Crystal & Space group & Case & Theory & Calculated E_gap [eV] & experiment \\
\hline
LaCuOS & P4/nmm & - & hybrid DFT (HSE06) & 3.0 & band gap 3.14 eV (tetragonal, direct) \\
SrIn2O4 (strontium indate) & P6_322 & - & DFT (r2SCAN) & 1.4 & SrIn2O4 (tunnel structure, Pnma): band gap 3.6 eV \\
Sr2Bi2O2S3 & C2/m & - & G0W0 with spin-orbit coupling & 1.9 & - \\
O4 Sb1 Tl3 & P6_3 & - & DD-r²SCANH with spin-orbit coupling & 3.5 & - \\
Tl2CdSnTe4 & I-42m & - & hybrid DFT (HSE06) & 1.0 & - \\
Nb3Te & Pm-3n & - & DFT (LDA) & 0.0 & band gap 0 eV (A15, a metal, no gap) \\
NaGe2N3 & Cmc21 & - & hybrid DFT (HSE06) & 4.0 & - \\
F40 Mg7 Pb1 Sb8 & P1 & - & DFT (r2SCAN) & 4.7 & - \\
Cs12 F28 Fe1 Ir3 & Immm & - & hybrid DFT (HSE06) & 0.0 & - \\
La2 Ni4 Si3 Zn1 & P4mm & - & DFT (r2SCAN) & 0.0 & - \\
Sb12SiO20 & I23 & - & hybrid DFT (HSE06) & 3.4 & - \\
Y2Ti2O5S2 (YTOS) & I4/mmm & - & hybrid DFT (HSE06) & 2.0 & band gap 1.9 eV \\
Au5 Hf1 & C2/m & - & DFT (r2SCAN) & 0.0 & - \\
SnC6P2H18Cl4 & P2_1/c & - & DD-r²SCANH with spin-orbit coupling & 6.1 & - \\
rock-salt zirconium carbide & - & treated as non-magnetic & DFT (r2SCAN) & 0.0 & - \\
Ge1 Li1 Sb1 Te3 & P1 & - & hybrid DFT (HSE06) & 0.4 & - \\